Simulation summary

With PET-OMAD-S (machine-learned potential), we obtain for Ti₂AlN (#194) (+2.4% (0001) biaxial strain, out-of-plane dimension fixed) an energy relative to the unstrained cell of 15.02 meV/atom and a mean in-plane stress, positive in tension of 7.492 GPa.

Calculations on wurtzite boron monophosphide (biaxial ε∥ = -1.2%, (11-20) plane) with rSCAN yield an energy relative to the unstrained cell of 5.141 meV/atom and a mean in-plane stress, positive in tension of -5.912 GPa.

Calculations on purple plague (gold dialuminide) (#225) (biaxial ε∥ = -0.8%, (110) plane) with EAM (force field) yield an energy relative to the unstrained cell of -2.246 meV/atom and a mean in-plane stress, positive in tension of 1.726 GPa.

Calculations on NiAs-type AuSn (biaxial ε∥ = +3%, (11-20) plane) with DFT (r2SCAN) (remark: doubtful) yield an energy relative to the unstrained cell of 10.68 meV/atom.